Calculated properties

PBE+D3(BJ) predicts that a sheet of GaS (gallium sulfide) (P-6m2) (2 layers) has an ionization potential of 5.9 eV. Experimentally, GaS (P63/mmc) has an ionisation energy of 6.5 eV.
DFT (PBEsol) gives a sheet of SnHfO3 (tin hafnium oxide) (R-3) (2 layers) an ionization potential of 4.9 eV.
revPBE+D3(BJ) gives a sheet of Bi2BrCl2I3 (remark: doubtful) an ionization potential of 6.7 eV.
PBE+D3(BJ)-ATM gives the (110) surface plane of rock-salt KCl (Fm-3m) (15.8 Å film) an ionization potential of 5.8 eV. Experimentally, KCl (Fm-3m) has an ionisation energy of 8.72 eV (photoelectric threshold).
rev-vdW-DF2 gives a sheet of Ge2NI (Pmn2_1) (2 layers) an ionization potential of 5.3 eV.
DFT (PBEsol) predicts that the (11-20) surface plane of TlInS2-II (3.8 Å film) has an ionization potential of 5.8 eV.
DFT-LDA gives the (010) surface plane of Sc2AlIn3N6 (scandium aluminum indium nitride) (C2/m) (14.3 Å film) an ionization potential of 4.3 eV.
DFT-LDA predicts that a (001) film of YN (yttrium nitride) (about 7 Å thick) has an ionization potential of 3.6 eV.